TaPd2 (Immm), at 300 K; r2SCAN meta-GGA (remark: metallic, and in good metals electrons carry most of the heat; the lattice part leaves out scattering by electrons, so may be too high); electronic thermal conductivity by Wiedemann Franz at 300 K 47 W/(m K); lattice thermal conductivity (a) 12 W/(m K); lattice thermal conductivity (b) 12 W/(m K); lattice thermal conductivity (c) 8.8 W/(m K)